First-principles data

We ran PBEsol on HSE06 geometries on a magnesium substitutional on tin (Mg(Sn)) in rutile SnO2 (space group P42/mnm) (charge +1, spin 3/2, about Cs symmetry, nucleus: Sn with 6 O at 2.00 to 2.18 Å, 2.18 Å from the atom with the most spin, mean of 2 alike) (remark: a lower, rearranged state exists; the ground state is unsure; not a gapped ground state in this method; the isotropic part lacks core polarization) and found that its Fermi contact term of the ¹¹⁹Sn hyperfine interaction is 68.1 MHz and its anisotropic ¹¹⁹Sn hyperfine coupling constant b (A∥ = a + 2b) is 1.57 MHz.